DFT results

r2SCAN+rVV10 predicts that one CO2 molecule in porous organosilicate glass (SiCOH) with two methyl groups to three Si (modelled as Si27C18O45H54) (at one cell's bottleneck, centred 2.5 Å from the nearest atom of the undisturbed glass, closest contact O to H 2.64 Å, at the transition state) (remark: the glass is a bond-switching model; one of the path's saddles is unconfirmed, so the barrier may be too low) has a Bader charge of the molecule of -0.01 e, a longest bond length in the molecule of 1.170 Å, a largest displacement of an atom of the glass of 0.29 Å and a strain energy of the glass of 0.01 eV.
r2SCAN+rVV10 gives one H2 molecule in densified amorphous SiO2 (at one cell's bottleneck, in a ring of 6 Si and 6 O atoms, centred 1.85 Å from the nearest atom of the undisturbed glass, closest contact H to O 2.06 Å, at the transition state) (remark: the glass is a bond-switching model) a Bader charge of the molecule of 0.01 e, a bond length in the molecule of 0.733 Å, a largest displacement of an atom of the glass of 0.38 Å and a strain energy of the glass of 0.27 eV.
r2SCAN+rVV10 gives one NH3 molecule in amorphous SiBCN with 8 at.% H (Si28B24N54C8H10 model) (at one cell's lowest site, centred 2.45 Å from the nearest atom of the undisturbed glass, closest contact H to N 1.75 Å, at rest) (remark: the glass is a bond-switching model; for the intact gas, which may also react with the glass) a Bader charge of the molecule of -0.04 e, a longest bond length in the molecule of 1.058 Å, a largest displacement of an atom of the glass of 0.53 Å and a strain energy of the glass of 0.68 eV.
r2SCAN+rVV10 gives one H2 molecule in organosilicate glass (SiCOH) with CH3/Si = 1/3 (Si30C10O55H30 model) (at one cell's bottleneck, in a ring of 13 Si and 13 O atoms, centred 1.55 Å from the nearest atom of the undisturbed glass, closest contact H to H 2.10 Å, at the transition state) (remark: the glass is a bond-switching model) a Bader charge of the molecule of 0.00 e, a bond length in the molecule of 0.741 Å, a largest displacement of an atom of the glass of 0.78 Å and a strain energy of the glass of 0.13 eV.
r2SCAN+rVV10 predicts that one H2 molecule in amorphous Si-O-C network in which 9% of the atoms are C and none are H (model stoichiometry Si42C10O64) (at one cell's lowest site, centred 2.92 Å from the nearest atom of the undisturbed glass, closest contact H to O 2.63 Å, at rest) (remark: the glass is a bond-switching model) has a Bader charge of the molecule of 0.00 e, a bond length in the molecule of 0.747 Å, a largest displacement of an atom of the glass of 0.03 Å and a strain energy of the glass of 0.00 eV.
r2SCAN+rVV10 predicts that one N2 molecule in hydrogenated amorphous carbon (a-C:H) with 36% H (modelled as C96H54) (at one cell's lowest site, centred 2.67 Å from the nearest atom of the undisturbed glass, closest contact N to H 2.53 Å, at rest) (remark: the glass is a bond-switching model; for the intact gas, which may also react with the glass) has a Bader charge of the molecule of -0.04 e, a bond length in the molecule of 1.114 Å, a largest displacement of an atom of the glass of 0.03 Å and a strain energy of the glass of 0.00 eV.
r2SCAN+rVV10 gives one HCl molecule in a-SiCN:H with 39 at.% H (modeled as Si36N22C28H54) (at one cell's lowest site, centred 2.27 Å from the nearest atom of the undisturbed glass, closest contact H to C 2.06 Å, at rest) (remark: the glass is a bond-switching model; for the intact gas, which may also react with the glass) a Bader charge of the molecule of -0.07 e, a bond length in the molecule of 1.326 Å, a largest displacement of an atom of the glass of 0.65 Å and a strain energy of the glass of 0.13 eV.
r2SCAN+rVV10 gives one CO molecule in amorphous Si4O5N2 (at one cell's bottleneck, in a ring of 6 Si, 3 N and 3 O atoms, centred 2.05 Å from the nearest atom of the undisturbed glass, closest contact O to O 2.47 Å, at the transition state) (remark: a learned potential made the glass; for the intact gas, which may also react with the glass) a Bader charge of the molecule of -0.07 e, a bond length in the molecule of 1.139 Å, a largest displacement of an atom of the glass of 0.56 Å and a strain energy of the glass of 0.49 eV.